Simulation summary

[r2SCAN meta-GGA] GaAl4N5 [R3m]: total magnetic moment per atom = 0.0 Bohr magnetons per atom
[r2SCAN meta-GGA] α-V2O5 [Pmmn]: total magnetic moment per atom = 0.0 Bohr magnetons per atom
[r²SCAN+rVV10] SeO2 [P41212]: total magnetic moment per atom = 0.0 Bohr magnetons per atom
[HSE06 hybrid DFT] LiCu2VO4 [Pmn21]: total magnetic moment per atom = 0.0 Bohr magnetons per atom
[r²SCANh] rock-salt ScN [Fm-3m]: total magnetic moment per atom = 0.0 Bohr magnetons per atom
[r²SCAN+rVV10] stannite CuZn2GaSe4 [I-42m]: total magnetic moment per atom = 0.0 Bohr magnetons per atom
[r2SCAN meta-GGA] Ba3GaAl5Si2O16 [P1]: total magnetic moment per atom = 0.0 Bohr magnetons per atom
[r2SCAN meta-GGA] Cu3Zn3In [I4mm]: total magnetic moment per atom = 0.0 Bohr magnetons per atom
[r²SCAN+rVV10] Tb5BS4 [I4/m] (remark: 4f moments left out): total magnetic moment per atom = 0.0 Bohr magnetons per atom
[r2SCAN meta-GGA] Cs2GeO3 [P63]: total magnetic moment per atom = 0.0 Bohr magnetons per atom
[r2SCAN meta-GGA] Zn2GeS2 [Imm2]: total magnetic moment per atom = 0.0 Bohr magnetons per atom
[r2SCAN meta-GGA] Mg5Fe(CO3)6 [P-3]: total magnetic moment per atom = 0.0 Bohr magnetons per atom